Simulation summary

r2SCAN predicts that O6TeW (space group P2_1, monoclinic) has a CBM effective mass of 0.54 m0.
PBE predicts that As2Ba2Ca3O2 (space group I4/mmm, tetragonal) has a CBM effective mass of 0.56 m0.
PBE predicts that C2SiTi (space group P6_3mc, hexagonal) (-1.5% uniaxial strain along [1-100]) has a CBM effective mass of 0.40 m0.
PBEsol gives Al2Ga2O8Si (space group Cm, monoclinic) (+1.5% biaxial strain in the (001) plane, other dimensions held) a CBM effective mass of 0.35 m0.
PBE gives the gallium aluminum oxide Ga3AlO6 (space group Cm, monoclinic) (at 4 GPa) a CBM effective mass of 0.27 m0.
MS2 gives zinc-blende CSn a CBM effective mass of 0.07 m0.
LDA predicts that CdMg6Se3Te4 (space group R3m, rhombohedral) has a CBM effective mass of 0.16 m0.
LDA gives the tin bromide SnBr4 (space group P2_1/c, monoclinic) a CBM effective mass of 0.52 m0.
mBJ predicts that Ge3O8Sn5 (space group P4mm, tetragonal) (P4mm order with 50% unlike pairs) has a CBM effective mass of 0.33 m0.
PBE gives rock-salt CaTe (space group Fm-3m) (at 0.5 GPa) a CBM effective mass of 0.36 m0.
WC predicts that Na2GeO3 (space group Cmc21) (+1.5% biaxial strain in the (001) plane) has a CBM effective mass of 0.42 m0.
PBE predicts that GeN2Sn (space group Ima2, orthorhombic) (+1% biaxial strain in the (001) plane) (remark: doubtful: the differences between the cells may be largely numerical noise or rounding) has a CBM effective mass of 0.28 m0.
r2SCAN gives the magnesium tin oxide Mg5Sn2O7 (space group C2/m, monoclinic) (on the lattice of Mg5Zn2O7) a CBM effective mass of 0.52 m0.
AM05 predicts that the lanthanum lutetium niobium oxide LaLuNb2O8 (space group I-4, tetragonal) (remark: doubtful) has a CBM effective mass of 2.25 m0.
PBEsol predicts that the barium strontium hafnium oxide BaSrHf2O6 (space group Imm2, orthorhombic) has a CBM effective mass of 0.55 m0.
LDA predicts that AlBN2 (space group P3m1) (at 20 GPa) has a CBM effective mass of 0.65 m0.
PBE gives a nanosheet of GeSSb2Te3 (+3% uniaxial strain in its plane, at right angles to a shortest lattice vector) a CBM effective mass of 0.14 m0.
PBE gives the gallium aluminum nitride GaAlN2 (space group P3m1, trigonal) a CBM effective mass of 0.25 m0.
LDA gives AlBN3Sc (space group P3m1, trigonal) (remark: doubtful: the gap is so narrow that the bands may be inverted) a CBM effective mass of 0.40 m0.
GLLB-SC predicts that the magnesium cadmium sulfide MgCdS10 (space group C2/m, monoclinic) (remark: doubtful) has a CBM effective mass of 0.74 m0.
PBE gives Ge5N8Si (space group Pm, monoclinic) (at 20 GPa) a CBM effective mass of 0.33 m0.
rev-vdW-DF2 predicts that AuBiCl4 (space group Cmmm) has a CBM effective mass of 0.44 m0.
PBE+D3(BJ) gives BrCl2K3 (space group P-3m1, trigonal) (+2% biaxial strain in the (0001) plane) a CBM effective mass of 0.38 m0.
GFN1-xTB (tight binding) gives B2NP (space group P-6m2, hexagonal) (at 3 GPa) (remark: doubtful: it relaxed to a cell whose proportions differ from the given one's by over 8%) a CBM effective mass of 0.73 m0.
PBEsol predicts that BaNiF4 (space group Cmc21) (remark: doubtful) has a CBM effective mass of 1.66 m0.
PBEsol predicts that the potassium thallium iodide KTlI2 (space group P-3m1, trigonal) has a CBM effective mass of 0.35 m0.
r2SCAN gives HfZrO4 (space group P-4m2) a CBM effective mass of 0.85 m0.
rSCAN predicts that the indium gallium aluminum nitride InGa3Al2N6 (space group Cm, monoclinic) (+2% uniaxial strain along [010]) has a CBM effective mass of 0.21 m0.
PBE predicts that K3NbO8 (space group I-42m) has a CBM effective mass of 2.48 m0.
r2SCAN predicts that cubic perovskite AlO3Y has a CBM effective mass of 0.47 m0.
LDA gives Ge2N4Sn (space group Imma, orthorhombic) (+0.75% biaxial strain in the (001) plane) a CBM effective mass of 0.12 m0.
In the lab, SiO2 (amorphous) shows an electron mass of 0.5 m_e (film, tunnelling effective mass, thermally grown thin oxide, Fowler-Nordheim tunnelling). PBEsol predicts that SiO2 (space group P6422) has a CBM effective mass of 0.53 m0.